* dried non-crystalline SiO2 with strained, surface-exposed Si and free OH at an areal density of 1.4 nm⁻², surface O atom (bonded to Si, and to B of the adsorbate; 0.9 Å below the adsorbate-free surface's top heavy atom) beside reacted BF3 (split into BF2 (on O) and F (on Si)), coverage 0.69 per nm²: PBEsol ΔSCF on r2SCAN+rVV10 geometries (remark: its lab check passed, but had no case like this; one small patch, and a learned potential made the glass; the surface is metastable, as it has a lower form; other products may be lower) core-level O 1s binding energy (from the vacuum level of the adsorbate-free surface, calibrated to one measured line) 538.97 eV, core-level O 1s binding-energy shift (relative to the substrate's own line) 0.80 eV